* Al5AsGaP5 in Cm: TASK directionally averaged hole effective mass (harmonic mean) 0.384 mₑ